- Al diffusion along the coincidence interface of Ru(0001) with Si-terminated 3C-SiC(111), matched at 4:3 surface cells, rotated by 30°, SiC strained by 1.4% and 1.4%: PBEsol (remark: the same calculation in r2SCAN missed its lab check; an idealized interface) Al_Ru–V_Ru pair migration barrier along [2-1-10] 1.83 eV, Al_Ru–V_Ru pair migration barrier along [01-10] 1.83 eV
- Al diffusion along the coincidence interface of Ru(0001) with Ta-terminated WC-type TaN(0001), matched at 16:13 surface cells, rotated by 13.9°, TaN strained by 2.2% and 2.2%: PBEsol (remark: the same calculation in r2SCAN missed its lab check; an idealized interface) Al_Ru–V_Ru pair migration barrier along [2-1-10] 2.50 eV, Al_Ru–V_Ru pair migration barrier along [01-10] 2.50 eV